Task: estimate the DFT (r2SCAN) result for intermetallic PdSn₄ (#68).
Answer: DOS within ~0.4 eV of EF 0.370 states/eV per atom

Q: What does DFT (PBEsol) give for La2ScRh4Ge3 (C222)?
A: The DOS within ~0.4 eV of EF is 0.608 states/eV per atom.

Task: estimate the HSE12 result for Ta substituting for Yb in YbHg2 (P6/mmm) (1 in 12) (remark: doubtful).
Answer: DOS within ~0.4 eV of EF 0.352 states/eV per atom

Task: estimate the DFT (PBEsol) result for In-site Al in intermetallic Ti₅In₃ (#193) (1 of 12 replaced).
Answer: DOS within ~0.4 eV of EF 1.196 states/eV per atom

Task: estimate the DFT (PBEsol) result for Nb-site Sb in A15 Nb₃Au (with 2.08% antimony).
Answer: DOS within ~0.4 eV of EF 1.081 states/eV per atom

Task: estimate the HISS result for Mo-site Nb (site 2 of 2) in TiMoC (titanium molybdenum carbide) (#160) (1 of 8 replaced).
Answer: DOS within ~0.4 eV of EF 0.490 states/eV per atom

Task: estimate the DFT (r2SCAN) result for Co9B2Ge4 (I-42m).
Answer: DOS within ~0.4 eV of EF 0.590 states/eV per atom, spin polarisation of the electronic states near the Fermi level -30.23 % and largest atomic spin magnetic moment 0.951 μ_B

Q: What does SG4 give for the neutral N interstitial in intermetallic CaAu₆Zn₆ (#191) (calculated in a cell of 39 atoms)?
A: The DOS within ~0.4 eV of EF is 0.311 states/eV per atom.

Task: estimate the BEEF-vdW result for Sn-site Al in L12 Ni₃Sn (#221) (1 of 8 replaced).
Answer: DOS within ~0.4 eV of EF 1.006 states/eV per atom

Task: estimate the vdW-DF2 result for NbVB₂ (niobium vanadium boride) (#6).
Answer: DOS within ~0.4 eV of EF 0.312 states/eV per atom

Q: What does N12 give for a neutral Pd-on-Cu antisite in intermetallic RhPdCuAl (#216) (calculated in a cell of 32 atoms)?
A: The DOS within ~0.4 eV of EF is 0.428 states/eV per atom.

Task: estimate the HISS result for TaZnAl2 (P4/mmm).
Answer: DOS within ~0.4 eV of EF 0.295 states/eV per atom

Task: estimate the GAM result for a neutral Ni vacancy defect in intermetallic Zr₄NiGa (#97) (calculated in a cell of 24 atoms).
Answer: DOS within ~0.4 eV of EF 1.174 states/eV per atom

Q: What does DFT (r2SCAN) give for a neutral La vacancy defect in intermetallic LaAg₃In₂ (#194) (calculated in a cell of 36 atoms) (remark: doubtful)?
A: The DOS within ~0.4 eV of EF is 0.435 states/eV per atom.

Task: estimate the DFT (PBEsol) result for a neutral Ge vacancy defect in LaPdZnGe₂ (lanthanum palladium zinc germanide) (#119) (calculated in a cell of 25 atoms).
Answer: DOS within ~0.4 eV of EF 0.393 states/eV per atom

Q: What does DFT (PBEsol) give for Ni-site Pd in intermetallic Fe₅Pt₃Ni₂ (#123) (with 25% palladium) (remark: doubtful)?
A: The DOS within ~0.4 eV of EF is 0.797 states/eV per atom, the spin polarisation of the electronic states near the Fermi level is -40.74 % and the total spin magnetic moment of the cell is 31.96 μ_B.

Task: estimate the DFT (PBEsol) result for La₂PdZnAs₂O₂ (#115).
Answer: DOS within ~0.4 eV of EF 0.386 states/eV per atom

Task: estimate the DFT (r2SCAN) result for Pd3Te4 (I41/amd).
Answer: DOS within ~0.4 eV of EF 0.532 states/eV per atom

Task: estimate the optB88-vdW result for Ta-site Zr (site 1 of 2) in intermetallic TaIr₃ (#166) (1 of 12 replaced).
Answer: DOS within ~0.4 eV of EF 0.431 states/eV per atom

Q: What does hybrid DFT (HSE06) give for a neutral Rh vacancy defect in intermetallic SrRhGa₆ (#123) (calculated in a cell of 32 atoms)?
A: The DOS within ~0.4 eV of EF is 0.272 states/eV per atom.

Task: estimate the r2SCAN+D3(BJ)+SOC result for intermetallic SrZr₂Pt₂ (#139).
Answer: DOS within ~0.4 eV of EF 0.539 states/eV per atom

Task: estimate the r2SCAN+D3(BJ) result for ScRuGa5 (P4/mmm).
Answer: DOS within ~0.4 eV of EF 0.343 states/eV per atom

Q: What does PBEsol+SOC give for PuOsB₄ (plutonium osmium boride) (#65) (remark: not the ground state)?
A: The DOS within ~0.4 eV of EF is 0.795 states/eV per atom, the largest atomic spin magnetic moment is 3.900 μ_B and the maximum absolute local orbital moment is 1.961 μ_B.

Q: What does DFT (r2SCAN) give for a neutral C-on-N antisite in Hf₃TiC₂N₂ (#123) (calculated in a cell of 32 atoms)?
A: The DOS within ~0.4 eV of EF is 0.236 states/eV per atom.